Calculated properties

According to DFT (PBEsol), orthorhombic Th3As2Se (space group #71) has a calculated density of 9.86 g/cm^3, an E_compound − E_competing phases of 0 meV atom⁻¹ and a DOS(E_F) of 0.64 per eV per atom.
According to DFT (r2SCAN), L12 Ni3Pd has a calculated density of 9.99 g/cm^3, an E_compound − E_competing phases of 44 meV atom⁻¹, a cohesive energy of 4.48 eV atom⁻¹ and a DOS(E_F) of 1.24 per eV per atom.
As measured, As8S9 (P2/c) has a density of 3.43 g/cm³ (alacranite, calculated from cell, X-ray cell). According to r²SCAN+rVV10, alacranite (As8S9) (space group #13) has a calculated density of 3.45 g/cm^3, an E_compound − E_competing phases of 5 meV atom⁻¹ and a cohesive energy of 3.23 eV atom⁻¹.
According to DFT (r2SCAN), monoclinic Fe3Co2As4 (space group #8) has a calculated density of 7.32 g/cm^3, an E_compound − E_competing phases of 131 meV atom⁻¹, a cohesive energy of 3.96 eV atom⁻¹ and a DOS(E_F) of 0.30 per eV per atom.
According to DFT (r2SCAN), monoclinic MgAuScO3 (space group #11) has a calculated density of 7.12 g/cm^3, an E_compound − E_competing phases of 49 meV atom⁻¹ and a cohesive energy of 5.51 eV atom⁻¹.
At the DFT (r2SCAN) level, tetragonal CaSb2O4 (space group #135) shows a calculated density of 4.41 g/cm^3 and a cohesive energy of 4.62 eV atom⁻¹.
At the r²SCAN+rVV10 level, monoclinic Pb13Bi10Te15 (space group #8) shows a calculated density of 8.50 g/cm^3, an E_compound − E_competing phases of 23 meV atom⁻¹, a cohesive energy of 3.06 eV atom⁻¹ and a DOS(E_F) of 0.07 per eV per atom.
At the r²SCAN+U level, triclinic SrCu2Mo2O8 (space group #2) (without spin polarization) shows a calculated density of 5.01 g/cm^3.
At the rev-vdW-DF2 level, FrRbS (space group Pnma) shows a calculated density of 4.99 g/cm^3 and an E_compound − E_competing phases of -25 meV atom⁻¹.
According to DFT (r2SCAN), cubic NaCu6O8 (space group #225) has a calculated density of 4.81 g/cm^3, a cohesive energy of 3.90 eV atom⁻¹ and a DOS(E_F) of 0.213 per eV per atom.
At the DFT (r2SCAN) level, orthorhombic BaZn2N2 (space group #62) shows a calculated density of 6.86 g/cm^3, an E_compound − E_competing phases of 154 meV atom⁻¹ and a cohesive energy of 3.19 eV atom⁻¹.
When BiVO4 (pucherite, Pbcn) is measured, the density is 6.57 g/cm³. According to hybrid DFT (HSE06), tetragonal scheelite BiVO4 (space group I41/a) has a calculated density of 7.09 g/cm^3.